Task: estimate the r²SCAN result for rock-salt CaO [Fm$\bar{3}$m] (+2% isotropic strain within the (110) plane).
Answer: softest optical mode frequency at q = 0 (negative if unstable) 243.5 1/cm

Task: estimate the GAM result for Zn$_{4}$SeSPo$_{2}$ [I$\bar{4}$] (+2% uniaxial deformation along [110]).
Answer: elastic strain energy 1.602 meV per atom and uniaxial tensile stress (negative in compression) 0.979 GPa

Task: estimate the HSE result for Ta5Rh2 [I4/mmm].
Answer: softest optical mode frequency at q = 0 (negative if unstable) 64.15 1/cm

Task: estimate the PET-MAD-S 1.6 (machine-learned potential) result for IrCdRbBr$_{4}$Cl$_{2}$ [C2].
Answer: formation energy -1.16 eV/atom